{"formula": "GaRuV", "sg": "P63/mmc, hexagonal", "case": "on the lattice of VNiGa", "xc": "r2SCAN+rVV10", "electronic density of states near the Fermi level (within about 0.2 eV) [states/eV per atom]": 0.563}
{"formula": "AgSbO2", "sg": "Pma2", "xc": "HSE06+D3(BJ)", "calculated electronic band gap [eV]": 2.41}
{"formula": "BeMg2S2Te", "sg": "Cmc21, orthorhombic", "xc": "HSE", "ρ_calc [g/cm^3]": 3.070, "average nearest-neighbor distance [Å]": 2.286, "unit cell dimension a [Å]": 11.65, "b-axis lattice constant [Å]": 7.013, "c-axis lattice parameter [Å]": 6.603, "mean distance d_avg of the 4 nearest atoms from the Be site [Å]": 2.288}
{"formula": "Co6RhRu3", "sg": "P3m1, trigonal", "case": "+3% uniaxial strain along [1-100]", "xc": "GGA-PBEsol", "remark": "doubtful", "total magnetic moment per atom [μB per atom]": 0.77}
{"formula": "SnCs2Cl2At2", "sg": "I4/mmm, tetragonal", "xc": "SCAN", "electron band mass [mₑ]": 0.29}
{"formula": "TaHf2Cu6As6", "sg": "P-31m, trigonal", "case": "+1.5% biaxial strain in the (11-20) plane", "xc": "r²SCAN", "electronic density of states near the Fermi level (within about 0.4 eV) [states/eV per atom]": 0.341, "elastic strain energy [meV/atom]": 4.193, "average in-plane normal stress (+ tensile, − compressive) [GPa]": 2.779}
{"formula": "In2Al3Y3N8", "sg": "P2/m, monoclinic", "case": "on the lattice of Y3Sc3In2N8", "xc": "GGA-PBEsol", "calculated smallest valence-to-conduction band gap at the same k-point [eV]": 1.630}
{"formula": "NbTaZr", "sg": "P3m1, trigonal", "xc": "LDA", "remark": "doubtful: it includes the strain energy of another functional's geometry", "ΔHf [eV/atom]": 0.08}
{"formula": "TaLiSe3", "sg": "Pnma, orthorhombic", "xc": "HSE", "calculated smallest valence-to-conduction band gap at the same k-point [eV]": 0.561}
{"formula": "Al2B3P4As", "sg": "R3m, rhombohedral", "case": "-3% biaxial strain in the (0001) plane, other dimensions held", "xc": "SevenNet-l3i5 (machine-learned potential)", "elastic strain energy [meV/atom]": 20.98, "average in-plane normal stress (+ tensile, − compressive) [GPa]": -8.143}
{"formula": "Sc2ZnGeN4", "sg": "I-42m, tetragonal", "xc": "B1WC", "calculated electronic band gap [eV]": 3.36}
{"formula": "GaZnTa4C2", "sg": "P-6m2, hexagonal", "xc": "r²SCAN", "unit cell dimension a [Å]": 3.114, "c-axis lattice parameter [Å]": 13.59, "ρ_calc [g/cm^3]": 12.85, "average nearest-neighbor distance [Å]": 2.332}
{"formula": "ZnGa3", "sg": "P4/mmm", "xc": "rMGGAC", "calculated electronic band gap [eV]": 0.00}
{"formula": "Zn2Rh3Sb", "sg": "P-3m1, trigonal", "case": "-1.6% uniaxial strain along [11-20]", "xc": "LAK", "electronic density of states near the Fermi level (within about 0.2 eV) [states/eV per atom]": 0.372}
{"formula": "ordered ZnS0.5Se0.5", "sg": "R3m, rhombohedral", "xc": "r²SCAN", "hole effective mass (harmonic mean over directions) [mₑ]": 0.334}
{"formula": "Al5FeHf", "sg": "P4/mmm, tetragonal", "case": "at 2.5 GPa", "xc": "BEEF-vdW", "electronic density of states near the Fermi level (within about 0.2 eV) [states/eV per atom]": 0.398}
{"formula": "tetragonal silicon(IV) sulfide", "sg": "I-42d, tetragonal", "xc": "DD-PBE0", "calculated smallest valence-to-conduction band gap at the same k-point [eV]": 4.847}
{"formula": "RhAgGeS4", "sg": "Imma, orthorhombic", "xc": "r²SCAN", "threshold energy for strong absorption (10 per micrometer) [eV]": 1.714, "power reflection coefficient at 589 nm [%]": 38.19, "RI at 589 nm": 3.973, "extinction coefficient at 589 nm": 0.990, "RI at 193 nm": 2.092, "extinction coefficient at 193 nm": 1.766}
{"formula": "karrooite (MgTi2O5)", "sg": "Cmcm", "case": "-0.8% biaxial strain in the (010) plane", "xc": "GFN1-xTB (tight binding)", "remark": "doubtful", "electron band mass [mₑ]": 2.22}
{"formula": "SrNi2P2", "sg": "I4/mmm", "xc": "SevenNet-l3i5 (machine-learned potential)", "G_VRH [GPa]": 24.29, "Young's modulus (Voigt–Reuss–Hill average) [GPa]": 64.17, "elastic stiffness constant C11 [GPa]": 142.2, "elastic stiffness constant C12 [GPa]": 19.26, "elastic stiffness constant C13 [GPa]": 51.27, "elastic stiffness constant C33 [GPa]": 55.12}
{"formula": "Sn3Pb2HgTe5Se", "sg": "Cm, monoclinic", "xc": "PET-MAD-S 1.6 (machine-learned potential)", "ΔHf [eV/atom]": -0.35}
{"formula": "Fe2CaB2", "sg": "I4/mmm, tetragonal", "xc": "GGA-PBEsol", "Ku [MJ/m³]": 0.081, "mL (most magnetic element) [Bohr magnetons]": 0.018, "νH": 0.216, "polycrystalline P-wave velocity [km/s]": 6.155, "aggregate shear-wave velocity VS [km/s]": 3.704, "Debye temperature from elastic constants [K]": 524.1}
{"formula": "AlBN2", "sg": "P3m1, trigonal", "xc": "r²SCAN", "elastic stiffness constant C13 [GPa]": 114.9, "elastic stiffness constant C33 [GPa]": 664.9, "elastic stiffness constant C44 [GPa]": 132.0, "νH": 0.263, "calculated Vickers hardness (empirical relation) [GPa]": 22.15, "polycrystalline P-wave velocity [km/s]": 11.72}
{"formula": "TaMoCo3Cu", "sg": "R3m", "xc": "PET-OMat-S (machine-learned potential)", "ΔHf [eV/atom]": 0.00}